LDA predicts that a neutral O vacancy defect (Vac_O) in a sheet of CdH2O2 (35-atom simulation cell) has a theoretical max. energy gap near EF of 2.413 eV and a theoretical electronic gap between occupied and empty levels of 2.413 eV.
r²SCAN gives wurtzite MgSe (P63mc) a formation energy of -1.48 eV per atom. Measurements on MgSe (phase not stated) find a formation enthalpy of -65.2 kcal/mol (298 K).